Crystal, Symmetry, System, Functional, Result
CrRh2, P63/mmc, +2% biaxial strain in the (11-20) plane, LDA, DOS near E_F (about ±0.2 eV) 0.812 states/eV per atom; elastic strain energy 18.53 meV/atom; mean biaxial stress (tension positive) 11.47 GPa
ZrTaSe3Te, "P3m1, no. 156", at 4 GPa, MS-B86bl, DOS near E_F (about ±0.2 eV) 0.686 states/eV per atom